DFT results

[PBEsol on r²SCAN+rVV10 geometries] (001)-oriented polar orthorhombic Hf0.5Zr0.5O2 (space group Pca2_1) between short-circuited titanium-terminated TiN(111) electrodes, 8-cation-plane film, ordered alloy, TiN (rock salt) strained in-plane to the film, abrupt interfaces, single domain, P referenced to cubic fluorite, Pt replacing the metal in the electrode's interfacial plane at the top interface, P pointing away from the top interface (remark: not checked against measurements; an electrode reconstructed; the film became distorted at an interface; the reference film became distorted at an interface): ΔΦB,n,top relative to the unmodified interface = 1.52 eV